| Crystal | Case | Method | Remark | Result |
|---|---|---|---|---|
| OH-terminated m-HfO2(-111) (terminal OH: 2.3 nm⁻², bridging OH: 2.3 nm⁻²) | Si atom (in CH3Cl2Si; bonded to C and 2 Cl, and to O of the surface) of reacted SiMeCl3 (split into CH3Cl2Si (on Hf and O) and Cl (on Hf)), at a coverage of 0.76/nm² | HSE06 ΔSCF on r2SCAN+rVV10 geometries | its lab check passed, but had no case like this; other products may be lower | core-level Si 2p3/2 binding energy (from the vacuum level of the adsorbate-free surface, calibrated to one measured line) 107.60 eV |
| Si0.5Ge0.5(100) with every Si–Ge dimer saturated by OH (on Si) and H (on Ge), adjacent dimers in a row oppositely oriented | Si atom (in SiH3; bonded to 3 H, and to O of the surface) of the adsorbed product of the step O-H* + SiH3(NiPr2) → O-SiH3* + HNiPr2, at a coverage of 0.82/nm² | PBEsol ΔSCF on r2SCAN+rVV10 geometries | its lab check passed, but had no case like this; one random arrangement of the alloy; the product may have lower forms | core-level Si 2p3/2 binding energy (from the vacuum level of the adsorbate-free surface, calibrated to one measured line) 105.85 eV; core-level Si 2p3/2 binding-energy shift (relative to the substrate's own line) 2.08 eV |
| bare CoSi2(111), ending in a Si-Co-Si trilayer | surface Si atom (bonded to 3 Co and 2 Si, and to Cl of the adsorbate; level with the adsorbate-free surface's top heavy atom) beside reacted GaCl3 (split into Cl2Ga (on Co and Si) and Cl (on Co and Si)), coverage 0.91 per nm² | r2SCAN ΔSCF on r2SCAN+rVV10 geometries | its lab check passed, but had no case like this; other products may be lower | core-level Si 2p3/2 binding energy (from the Fermi level, calibrated to one measured line) 99.67 eV; core-level Si 2p3/2 binding-energy shift (relative to the substrate's own line) 0.29 eV; initial-state part of the Si 2p3/2 shift (relative to the substrate's own line) 0.33 eV; final-state (screening) part of the Si 2p3/2 shift (relative to the substrate's own line) -0.04 eV |